Calculated properties

When a free-standing (010) film of 6 cation layers cut from polar orthorhombic (Pmn21) HfO2 (indexed on a 3.4 × 5.1 × 3.8 Å cell, bare) is calculated with HSE06 on r2SCAN+rVV10 geometries (remark: this method missed its lab check; the k-mesh can miss a band edge), the ionisation energy from the bulk band edge (mean of both faces) is 9.25 eV. We ran one-shot HSE06 on r2SCAN+rVV10 orbitals and geometries on a slab model of the tetragonal ZrO2 (112) surface (P42/nmc, free-standing, 8 cation layers) (indexing cell 3.6 Å × 3.6 Å × 5.2 Å, HCl uptake of 3 per 37 Å² per side) (remark: this method missed its lab check; it may have no barrier to the lower form; sensitive to the arrangement of H; only metastable; the k-mesh can miss a band edge) and found that its ionisation energy from the bulk band edge (mean of both faces) is 9.51 eV. We ran one-shot HSE06 on r2SCAN+rVV10 orbitals and geometries on a slab model of the tetragonal Hf0.5Zr0.5O2 (101) surface (P42/nmc, free-standing, 6 cation layers) (Miller indices referred to a 3.6 × 3.6 × 5.2 Å cell, alternating Hf and Zr planes, clean surface) (remark: not checked against measurements; the k-mesh can miss a band edge) and found that its mean ionization potential (IP) of the top and bottom surfaces is 7.88 eV, its electron affinity χ (two-surface average) is 2.25 eV and its computed band gap (counting any surface states) is 5.63 eV.